Calculated properties

Q: What does HSE06 hybrid DFT give for an O vacancy with 2 N in place of 2 O beside it near the interface of amorphous HfO2 on amorphous In2O3 (0.6 Å into the amorphous In2O3 from interface 1) (remark: one site in one model; the glass itself may hold the carrier; the defect moves or rebonds away from this site; a nearby site is lower; a lower state of another sort isn't counted; includes a wider rearrangement of the stack; an unsure charge correction; this method missed its lab check)?
A: The E(+4/+3) − E_V, with E_V of amorphous In2O3 is 0.78 eV.